[DFT-PBEsol] Al5AsTeSe3 in Imm2 (remark: doubtful: the cell and its end members may not have kept one structure): enthalpy of mixing ΔH_mix from the Immm end members Al5AsSe4 and Al5AsTe4 = 15.08 meV per atom